First-principles data

Task: estimate the DFT (r2SCAN) result for OsIrAl3 (I4mm).
Answer: formation energy -0.74 eV per atom

Task: estimate the OFR2 result for Ru2TiAl (Pmma).
Answer: formation energy -0.75 eV per atom